Calculated properties

With DFT-r2SCAN, we obtain for a neutral O monovacancy (V_{O}) in gadolinite-(Y) (FeBe2Y2Si2O10) a vacancy-induced change in total magnetic moment of 0.00 Bohr magnetons.
With r2SCAN+rVV10, we obtain for a neutral Te monovacancy (V_{Te}) in GaLa3Te2 in Fddd a vacancy-induced change in total magnetic moment of 0.00 Bohr magnetons.
Calculations on a neutral Sr monovacancy (V_{Sr}) in Ag4Sr3Si4 in Immm with DFT-r2SCAN yield a vacancy-induced change in total magnetic moment of 0.00 Bohr magnetons.
Calculations on a neutral Se monovacancy (V_{Se}) in InHg2CuSe4 in I-42m with r2SCAN+rVV10 yield a vacancy-induced change in total magnetic moment of 0.00 Bohr magnetons.
Calculations on a neutral O monovacancy (V_{O}) in RuZnO4 in P2/c with DFT-r2SCAN yield a vacancy-induced change in total magnetic moment of 0.19 Bohr magnetons.
With DFT-r2SCAN, we obtain for a neutral O monovacancy (V_{O}) in HgMg3O4 in Pm-3m a vacancy-induced change in total magnetic moment of 0.00 Bohr magnetons.
With DFT-r2SCAN, we obtain for a neutral O monovacancy (V_{O}) in scheelite-type MoBaO4 in I4_1/a a vacancy-induced change in total magnetic moment of 0.00 Bohr magnetons.
Calculations on a neutral N monovacancy (V_{N}) in TiLaO2N in I2_12_12_1 with DFT-r2SCAN yield a vacancy-induced change in total magnetic moment of 0.00 Bohr magnetons.
Calculations on a neutral N monovacancy (V_{N}) in LiN2 in P6_3/mmc with DFT-r2SCAN yield a vacancy-induced change in total magnetic moment of 0.00 Bohr magnetons.
With r2SCAN+rVV10, we obtain for a neutral Se monovacancy (V_{Se}) in InSiSe3 in P-31m a vacancy-induced change in total magnetic moment of 0.00 Bohr magnetons.
With DFT-r2SCAN, we obtain for a neutral O monovacancy (V_{O}) in Zn2SiO4-III a vacancy-induced change in total magnetic moment of 0.00 Bohr magnetons.
Calculations on a neutral N monovacancy (V_{N}) in BeZnSi2N4 in I-4 with DFT-r2SCAN yield a vacancy-induced change in total magnetic moment of 1 Bohr magnetons.
With DFT-r2SCAN, we obtain for a neutral Ag monovacancy (V_{Ag}) in HgAg2Se2 in P2_1/c a vacancy-induced change in total magnetic moment of 0.00 Bohr magnetons.
Calculations on a neutral Li monovacancy (V_{Li}) in layered antiperovskite Li7O2Br3 with DFT-r2SCAN yield a vacancy-induced change in total magnetic moment of 1 Bohr magnetons.
Calculations on a neutral O monovacancy (V_{O}) in double perovskite MoMgBa2O6 with DFT-r2SCAN (remark: unsure) yield a vacancy-induced change in total magnetic moment of 0.00 Bohr magnetons.
With DFT-r2SCAN, we obtain for a neutral vanadium monovacancy (v_{V}) in V2BaO6 in C222 a vacancy-induced change in total magnetic moment of 1 Bohr magnetons.